Computed values

crystal; space group; method; result
Ra4TeI5; Immm; r2SCAN+rVV10; "free-carrier plasma frequency 1.66 eV; rms Fermi velocity ⟨v_F²⟩^(1/2) 3.86 ×10⁵ m/s; ρλ 79.0 ×10⁻¹⁶ Ω m²; plasma frequency along the direction where it is lowest 0.58 eV; max. plasma freq. 2.12 eV; product of bulk resistivity and mean free path (ρ_0λ) along the optimal axis 49.7 ×10⁻¹⁶ Ω m²"
Rb2Sr2NpO6; C2/m; r2SCAN+U; "electron occupation of the 4p subshell per rubidium atom 6.0; band center ε_4p − E_VBM of occupied Rb states -10.01 eV; electron occupation of the 6d subshell per neptunium atom 1.7; band center ε_6d − E_VBM of occupied Np states -2.57 eV; electron occupation of the 5f subshell per neptunium atom 3.5; band center ε_5f − E_VBM of occupied Np states -1.04 eV"